First-principles data

Formula, Space group, Case, Theory, Volume [Å³ per atom]
ordered In0.25Ga0.5Al0.25Sb, Amm2, ε_biax = -1% in the (100) plane, DFT-HSE06, 30.1
AlWV, I4mm, -, DFT (LDA), 14.3